Simulation summary

fergusonite gadolinium tantalate (C2/c, monoclinic), P$_{\mathrm{O}}$ defect (3-fold site), 1 out of 16 by DFT-PBEsol → computed largest spacing between adjacent energy levels near the Fermi level 1.149 eV, computed highest occupied to lowest unoccupied eigenvalue gap 0.175 eV